First-principles data

ωB97M(2)//PBE0-D3(BJ) predicts that the gas-phase reaction Sn(acac)2 + H2O → Sn(OH)(acac) + Hacac (acac: acetylacetonato) (remark: not checked against measurements; the barrier from the reactants' complex may be much higher) has an activation enthalpy at 298 K (one step, from separated reactants) of 66.3 kJ/mol.

r2SCAN-D4//ωB97X-D3(BJ) predicts that the gas-phase abstraction pathway from RhCl(CO)$_{2}$ + CH$_{3}$ to Rh(CO)$_{2}$ + CH$_{3}$Cl (remark: the same calculation in ωB97M-V missed its lab check on activation energies; the saddle lies below the separated products) has an activation enthalpy at 298 K (from separated reactants, doublet path) of 27.6 kJ/mol.

PBE0-D3(BJ)//ωB97X-D3(BJ) gives the gas-phase ligand exchange SiH(N(CH3)2)3 + AlH3 → SiH2(N(CH3)2)2 + AlH2(N(CH3)2) (remark: not checked against measurements; the saddle lies below the separated products) an activation enthalpy at 298 K (from separated reactants, singlet path) of -69.2 kJ/mol.

rev-vdW-DF2//PBE0-D3(BJ) gives the gas-phase reaction Al(CH2CHCH2)I2 → AlI + CH2CHCH2I (remark: the same calculation in ωB97M-V missed its lab check on main-group barriers; the saddle lies below the separated products; a bond opens before this saddle, over an unknown barrier) an activation enthalpy at 298 K (one step) of 191.7 kJ/mol.

r2SCAN-D4//ωB97X-D3(BJ) predicts that the gas-phase reaction HfCpCl3 + cyclo[CH2SiH2CH2SiH2] → Hf(CH2SiH2CH2SiH2(cyclo[CHCHCHCHCH]))Cl3 (second reactant: a molecular model of a carbosilane ring of two Si; surface modeled: a low-k organosilicate) (remark: not checked against measurements; another of the model's groups binds in the highest saddle, which may lie too low) has an activation enthalpy at 298 K (from separated reactants, singlet path) of 197.1 kJ/mol.

PBE0-D3(BJ)//ωB97M-V gives the gas-phase reaction Cu(OiPr) → Cu(OH) + propene (remark: not checked against measurements) an activation enthalpy at 298 K (one step) of 211.5 kJ/mol.

optB88-vdW//PBE0-D3(BJ) gives the gas-phase reaction SiBr3N(CH3)2 → CH3NCH2 + SiHBr3 (remark: the same calculation in ωB97M-V missed its lab check on main-group barriers) an activation enthalpy at 298 K (one step) of 273.2 kJ/mol.

PBE0-D3(BJ)//ωB97X-D3(BJ) gives the gas-phase reaction MoCl5 + cyclo[NHSiH2NHSiH2] → Mo(NHSiH2NHSiH2Cl)Cl4 (second reactant: a molecular model of a silazane ring of two Si; surface modeled: silicon nitride) (remark: not checked against measurements; a structure keeps a stray imaginary mode) an activation enthalpy at 298 K (from separated reactants, doublet path) of -59.5 kJ/mol.

r2SCAN+rVV10//PBE0-D3(BJ) predicts that the gas-phase reaction Al(N(CH3)2)2Cl → AlH(N(CH3)2)Cl + CH3NCH2 (remark: the same calculation in ωB97M-V missed its lab check on main-group barriers; the saddle lies below the separated products) has an activation enthalpy at 298 K (one step) of 158.7 kJ/mol.

ωB97M(2)//PBE0-D3(BJ) gives the gas-phase reaction Sn(OtBu)4 + NH3 → Sn(NH2)(OtBu)3 + tBuOH (remark: not checked against measurements; the barrier from the reactants' complex may be much higher) an activation enthalpy at 298 K (one step, from separated reactants) of 36.6 kJ/mol.

r2SCAN-D4//PBE0-D3(BJ) gives the gas-phase reaction BH2(OiPr) → BH + iPrOH (remark: not checked against measurements; the saddle lies below the separated products) an activation enthalpy at 298 K (one step) of 447.9 kJ/mol.

CCSD(T)//ωB97X-D3(BJ) predicts that the gas-phase conversion of Rh(CH$_{2}$CHCH$_{2}$)(CO)$_{2}$ to Rh(NH$_{2}$NH)(CO)$_{2}$ via protonolysis by N$_{2}$H$_{4}$ with release of CH$_{3}$CHCH$_{2}$ (remark: the same calculation in ωB97M-V missed its lab check on activation energies; its basis overbinds saddles with such heavy atoms, so the barrier is probably too low) has an activation enthalpy at 298 K (from separated reactants, singlet path) of 73.6 kJ/mol.